Ni4H3 (I-42m)
functional: r2SCAN meta-GGA
enthalpy of formation: 0.07 eV per atom

Ho9Ti6TaO28 (Cm)
functional: r2SCAN meta-GGA
enthalpy of formation: -3.68 eV per atom

LiRuAs (P4/nmm)
functional: r2SCAN+rVV10
enthalpy of formation: -0.56 eV per atom

BaTiSe3 (P63/mmc)
functional: r2SCAN+rVV10
V/N: 25.7 A^3/atom